GaAlSSe2 [Cc], neutral point defect V_Al, vs. pure elements, 30 atoms/cell by r2SCAN+D3(BJ) (remark: doubtful: it includes the strain energy of another functional's geometry) → formation energy 5.1 eV
Cd3ZnSe3Te [Pmm2], neutral Zn vacancy, 32-atom cell, from the pure elements by DFT (PBEsol) → formation energy 2.6 eV
SnGe3 [I-42d], neutral H interstitial, 32-atom cell, Ge-rich by DFT (PBEsol) → formation energy 1.2 eV
Ti3SiN2 [P6_3/mmc], neutral point defect O_i, vs. pure elements, 48 atoms/cell by r2SCAN+rVV10 → formation energy -2.5 eV
HfSnSe2Te2 [P-3m1], neutral point defect Te_Sn, vs. pure elements, 24 atoms/cell by rVV10 → formation energy 1.0 eV
ordered In0.5Ga0.5P [R3m], neutral point defect V_P (site 7 of 8), vs. pure elements, 48 atoms/cell by MACE-MPA-0 (machine-learned potential) → formation energy 2.4 eV
Fe3In [P6_3/mmc], neutral point defect V_In, supercell of 24 atoms, under indium-rich conditions by DFT (r2SCAN) → formation energy 2.5 eV
PbSnS2 [C2/m], neutral S vacancy (site 4 of 4), 48-atom cell, from the pure elements by DFT (PBEsol) → formation energy 2.0 eV
YScN2 [C2/m], neutral point defect Sc_i, vs. pure elements, 32 atoms/cell by vdW-DF3-opt2 → formation energy 4.9 eV
Ca2S [R-3m], neutral point defect V_Ca (3-fold site), supercell of 24 atoms, under calcium-rich conditions by DFT (PBEsol) → formation energy 1.7 eV
K2ZnO2 [Ibam], neutral Kr interstitial, 30-atom cell, from the pure elements by DFT (LDA) (remark: doubtful: it includes the strain energy of another functional's geometry) → formation energy 2.0 eV
TiMo [Pmmn], neutral point defect V_Ti (next to 8 Mo and 6 Ti), supercell of 32 atoms, under titanium-rich conditions by r2SCAN+SOC (remark: doubtful: it includes the strain energy of another functional's geometry) → formation energy 4.1 eV